Computed values

At the r2SCAN level, Ba2TaN3 (C2/c) shows a mean atomic volume of 20.3 Å³/atom.
According to HSE06, Pb2Bi2Te5 (P-3m1) has a calculated minimum direct band gap of 1.02 eV and a calculated SOC-corrected band gap of 0.00 eV.
At the G0W0 from r2SCAN (with r2SCAN's spin-orbit coupling added) level, BiSc(BO3)2 (R-3) shows a calculated direct QP gap (G₀W₀+SOC) of 5.49 eV and a calculated Eg,dir − Eg (G0W0+SOC) of 0.27 eV.
At the r2SCAN level, Ag2GaAlSe4 (I-4) shows an electronic contribution to the dielectric constant from r2SCAN of 6.84.